Bi₃SbTe₆ (R-3m, No. 166), B replacing Te, an ordered alloy, on the 3a site with 6 Bi neighbours at a mean 3.26 Å | r²SCAN+rVV10 | Q_Bader(B), q = +5 -0.05 e | Q_Bader(B), q = -3 -0.88 e